First-principles data

HISS+SOC run on In7PAs6 (R3m), at 8 GPa finished: calculated minimum direct energy gap = 1.402 eV
HSE06+D3(BJ) run on NbSe₂H (R3m, rhombohedral), on the lattice of NbS2H finished: calculated minimum direct energy gap = 2.030 eV
B3LYP run on 2H-SiC, +1.5% shear strain between [1-100] and [0001] finished: calculated minimum direct energy gap = 5.771 eV; vs expt.: unstrained SiC (3C, F-43m): smallest direct gap 5.8 eV (X5v-X1c critical point transition, assigned with band calculation, reflectivity)
r²SCAN+D3(BJ) run on LuBiO₂I₂ (P4mm, tetragonal) finished: calculated minimum direct energy gap = 2.806 eV